Calculated properties

Ta₂Nb₃VGe₄ (space group Amm2, no. 38) by r²SCAN -> average distance d_avg from V to the 6 nearest atoms 2.605 angstrom
Sn3SeTe2 (space group P-3m1), S substituting for Se, 1 in 4 by r²SCAN (remark: doubtful: the cells may differ in a second way, such as a distortion that only some of them made, so their differences needn't come from the stated change) -> length of lattice vector a 4.461 angstrom, c 10.75 angstrom, average of the 6 shortest interatomic distances from the doping site 3.053 angstrom, volume change per atom 2.108 %
W4S6TeSe (space group Pm) by rev-vdW-DF2 -> theoretical E_gap 0.74 eV
Ni₂CuGe₄ (space group R3̄m, no. 166), (0001) surface, 16.2 Å film by BEEF-vdW -> theoretical E_gap 0.00 eV
VPd (space group Pnma), (100) surface, 13.8 Å film by r²SCAN -> average DOS within approximately ±0.2 eV of the Fermi level 0.765 states/eV per atom, degree of spin polarisation around EF 33.52 %, maximum local spin moment 2.309 μ_B
MgMoRh2 (space group P4/mmm), In substituting for Mg, 1 in 8 by rev-vdW-DF2 -> average DOS within approximately ±0.4 eV of the Fermi level 0.628 states/eV per atom
tetragonal PbTiO₃ (space group P4mm, no. 99) by HSE -> theoretical maximum bandgap in the neighbourhood of the Fermi energy 3.210 eV, theoretical HOMO-LUMO gap 3.210 eV
Ru3CoAl4 (space group I4/mmm), (100) surface, 4.2 Å film by GGA-PBEsol -> surface energy per unit area 2.59 J/m²
Ti₅GeSb₂ (space group I4/mcm, no. 140), (101) surface, 9.2 Å film by r²SCAN -> average DOS within approximately ±0.2 eV of the Fermi level 1.036 states/eV per atom
Mg₃Hf₃Zr (space group P6₃/m, no. 176), (0001) surface, 9.9 Å film by r2SCAN+SOC -> surface energy per unit area 1.38 J/m²
ordered SnS₀.₂Se₀.₈ (space group C2/m, no. 12), (100) surface, 12.1 Å film by HSE12 (remark: doubtful: the cells may differ in a second way, such as a distortion that only some of them made, so their differences needn't come from the stated change) -> electron affinity (EA) 3.84 eV
FeCu₄S₄ (space group I4̄2m, no. 121), Sn_{Fe} defect, 1 in 4 by DFT-LDA -> average DOS within approximately ±0.4 eV of the Fermi level 0.376 states/eV per atom, degree of spin polarisation around EF 35.76 %, net μ_spin per cell 11.87 μ_B, maximum local spin moment 2.990 μ_B
Al₂Mo₄W (space group R3m, no. 160) by r2SCAN+D3(BJ) -> average DOS within approximately ±0.4 eV of the Fermi level 0.761 states/eV per atom, energy of mixing ΔE_mix (reference states: Al₂W₅ and Al₂Mo₅, both in space group R3̄m) -18.42 meV atom⁻¹
YMoN3 (space group P21/m), (110) surface, 8.9 Å film by HSE -> ionization energy 5.98 eV
WMo₃S₇Te (space group Pm, no. 6), Nb_{Mo} defect (site 2 of 3), 1 in 12 by MACE-MPA-0 (machine-learned potential) (remark: doubtful: it includes the strain energy of another functional's geometry) -> energy of substitution -0.37 eV
MoRhCo₂ (space group P3m1, no. 156), (112̄0) surface, 4.0 Å film by HSE (remark: doubtful: it includes the strain energy of another functional's geometry) -> surface energy per unit area 2.20 J/m²
zinc-blende CdS by GGA-PBEsol -> compression modulus 62 GPa; vs measured: CdS (P63mc): bulk modulus 61.5 GPa
In₇AlPSb₇ (space group Pm, no. 6) by vdW-DF-cx -> average DOS within approximately ±0.4 eV of the Fermi level 0.394 states/eV per atom
Fe₃Co₂Pd (space group P4/mmm, no. 123), (101) surface, 10.4 Å film by r²SCAN -> surface energy per unit area 2.38 J/m²
Sc₂HfRu₃ (space group P4/mmm, no. 123), Sc_{Hf}× defect, 24-atom cell by GGA-PBEsol -> average DOS within approximately ±0.4 eV of the Fermi level 0.782 states/eV per atom
BaPo (space group Fm3̄m, no. 225), (110) surface, 7.5 Å film by HSE -> theoretical lowest direct bandgap 1.317 eV
Co₅Pd₃ (space group R3m, no. 160), (112̄0) surface, 5.2 Å film by r2SCAN+rVV10 -> magnetic moment per atom 1.35 μB/atom
Ca₂Mg₄Zn (space group R3̄m, no. 166), (0001) surface, 14.8 Å film by HSEsol (remark: doubtful: it includes the strain energy of another functional's geometry) -> surface energy per unit area 0.68 J/m²
ZrGe (space group Pnma), (001) surface, 10.7 Å film by r²SCAN -> average DOS within approximately ±0.2 eV of the Fermi level 0.451 states/eV per atom